Calculated properties

Crystal	Space group	Method	Result
K3La2USe6 (potassium lanthanum uranium selenide)	C2/m	r²SCAN+rVV10	effective electron mass in the b direction 0.57 m0; effective electron mass in the a direction 0.58 m0; conduction-band effective mass normal to the (001) plane 0.70 m0
Na6MnO4 (sodium manganese oxide)	P63mc	r²SCAN+U	in-plane electron effective mass m*_ab 0.30 m0; electron effective mass along c 0.34 m0
Pa2PuO7 (protactinium plutonium oxide)	R-3m	r2SCAN	in-plane electron effective mass m*_ab 4.7 m0
Cs2PtSe2 (cesium platinum selenide)	Immm	r²SCAN+rVV10	effective electron mass in the a direction 0.66 m0; effective electron mass in the b direction 1.0 m0; electron effective mass along c 4.1 m0
BCaO5W	C2/c	r²SCAN+U	effective mass m_n* for electrons 4° away from the c axis 0.99 m0; effective electron mass at 4° to the a* axis 2.5 m0; effective electron mass in the b direction 5.5 m0
Sr2CaV2O8 (strontium calcium vanadium oxide)	R-3m	r2SCAN	in-plane electron effective mass m*_ab 2.6 m0; electron effective mass along c 2.4 m0
Y2HfO5 (yttrium hafnium oxide)	Cmcm	r2SCAN	electron effective mass along c 0.52 m0; effective electron mass in the b direction 0.52 m0; effective electron mass in the a direction 0.59 m0
Bi5Fe2O12 (bismuth iron oxide)	C2/m	r²SCAN+U	m_e* at 2° from a 2.4 m0; effective electron mass in the b direction 3.6 m0; electron effective mass at 2° from the normal to the ab plane 32 m0